Simulation summary

Formula	Case	Functional	Remark	Core-level Zn 2p3/2 binding-energy shift (relative to the substrate's own line) [eV]	Initial-state part of the Zn 2p3/2 shift (relative to the substrate's own line) [eV]
hydroxylated (0001) surface of wurtzite ZnO with 5.6 bridging OH groups per nm²	surface Zn atom (bonded to H and 3 O; 1.4 Å below the adsorbate-free surface's top heavy atom) beside reacted B2H6 (rearranged), θ = 0.92 nm⁻²	r2SCAN ΔSCF on r2SCAN+rVV10 geometries	its lab check passed, but had no case like this; the slab has an unscreened polarization field; the slab's own field lowers the top's lines by roughly 0.2 eV against the substrate's; other products may be lower	0.41	0.50